Computed values

Sc2PAs in P63/mmc, (11-20)-oriented surface, 3.8 Å thick film by DFT (r2SCAN) => mean distance to the nearest neighbour 2.555 Å, distance between the film's outermost nuclei 2.326 Å, shortest distance between two atoms 2.534 Å
FeCoPtNi in R3m, (11-20) surface, 7.8 Å film by DFT-PBEsol => mean distance to the nearest neighbour 2.401 Å, distance between the film's outermost nuclei 6.736 Å, shortest distance between two atoms 2.285 Å
Pt3Ag2 in P-3m1, (10-10)-oriented surface, 9.5 Å thick film by DFT (r2SCAN) => mean distance to the nearest neighbour 2.699 Å, distance between the film's outermost nuclei 8.621 Å, shortest distance between two atoms 2.601 Å
Hf2S3Te in C2/m, 2D sheet, number of layers: 2 by HSE06+D3 => mean distance to the nearest neighbour 2.583 Å, height between the outermost atoms 9.759 Å, mean spacing of the layers 6.145 Å
LaIr2Al2 in P4/nmm, (100)-oriented surface, 8.5 Å thick film by DFT (r2SCAN) => mean distance to the nearest neighbour 2.583 Å, distance between the film's outermost nuclei 6.806 Å, shortest distance between two atoms 2.407 Å
MoSi2-type Au2Al in I4/mmm, (101) surface, 15.6 Å film by DFT (r2SCAN) => mean distance to the nearest neighbour 2.642 Å, shortest distance between two atoms 2.523 Å
ScIn4N5 in I4/m, (100) surface, 10.9 Å film by DFT (r2SCAN) => mean distance to the nearest neighbour 2.220 Å, distance between the film's outermost nuclei 10.31 Å, shortest distance between two atoms 2.135 Å
Be4CdTe5 in I-4m2, (100)-oriented surface, 6.1 Å thick film by hybrid DFT (HSE06) => mean distance to the nearest neighbour 2.444 Å, distance between the film's outermost nuclei 4.766 Å, shortest distance between two atoms 2.380 Å
LiGaSi in F-43m, (110)-oriented surface, 16.4 Å thick film by DFT (r2SCAN) => mean distance to the nearest neighbour 2.492 Å, distance between the film's outermost nuclei 14.82 Å, shortest distance between two atoms 2.430 Å
Pt3Sn4 in C2/m, (001)-oriented surface, 5.4 Å thick film by DFT (r2SCAN) => mean distance to the nearest neighbour 2.691 Å, distance between the film's outermost nuclei 3.361 Å, shortest distance between two atoms 2.650 Å
ScPt2Si in Cmcm, (110)-oriented surface, 10.3 Å thick film by DFT (r2SCAN) => mean distance to the nearest neighbour 2.514 Å, distance between the film's outermost nuclei 9.017 Å, shortest distance between two atoms 2.353 Å
Na5InO4 in Pmmn, (001)-oriented surface, 10.9 Å thick film by hybrid DFT (HSE06) => mean distance to the nearest neighbour 2.149 Å, distance between the film's outermost nuclei 9.419 Å, shortest distance between two atoms 2.001 Å
CsRbOsO4 in I-4, (100) surface, 16.6 Å film by hybrid DFT (HSE06) => mean distance to the nearest neighbour 2.092 Å, distance between the film's outermost nuclei 15.46 Å, shortest distance between two atoms 1.740 Å
Rb2LiRhBr6 in P-3m1, (10-10)-oriented surface, 6.3 Å thick film by hybrid DFT (HSE06) => mean distance to the nearest neighbour 2.703 Å, distance between the film's outermost nuclei 3.948 Å, shortest distance between two atoms 2.496 Å
uranium arsenide in Pm-3m, (110)-oriented surface, 7.3 Å thick film by DFT-PBEsol => mean distance to the nearest neighbour 2.925 Å, distance between the film's outermost nuclei 5.113 Å, shortest distance between two atoms 2.856 Å
ZrTi2SnSe8 in C2/m, 2D sheet, 1-layer by r2SCAN+D3(BJ) => mean distance to the nearest neighbour 2.596 Å, height between the outermost atoms 3.144 Å, lattice constant a 7.368 Å, lattice constant b 12.85 Å